First-principles data

Crystal, Space group, Case, lab value, Method, Remark, Theoretical band gap [eV]
Al2CuW, P4/mmm, -, -, DFT-LDA, -, 0.00
Ba2NaSbO, P4/mmm, -, -, DFT-LDA, "doubtful: the k-points may have missed a band edge, or a crossing of bands", 0.36
HgBa2O2Br2, C2/m, -, -, HISS+SOC, -, 5.56
L10 IrTa, -, "uniaxially strained by +1.5% along [100], zero transverse strain", -, HSE06 hybrid DFT, -, 0.00
Sc5N4, R-3m, -, -, DFT-LDA, -, 0.00
SnGeSi4, I-4m2, (001) plane strained biaxially by -1.5%, -, MS2, -, 0.54
SrNa2SbH, P4/mmm, constrained to the Na2CaSbH lattice, -, vdW-DF2, -, 0.22
Hf2PbC, P63/mmc, +1.5% biaxial strain in the (0001) plane, -, r2SCAN meta-GGA, -, 0.00
Cu3AlCo6W2, I4mm, -, -, HSE12s, doubtful: the cell isn't fully relaxed, 0.00
InS, C2/m, -, "InS (β, orthorhombic, Pnnm): band gap 2.07 eV (indirect)", HSE06+D3(BJ), -, 1.62
Mo2Ti2N3, C2/m, -, -, HISS, -, 0.00
Hg2ZnCdSTe3, Amm2, "biaxially strained by -2.4% in the (001) plane, cell otherwise fixed", -, SCAN, -, 0.00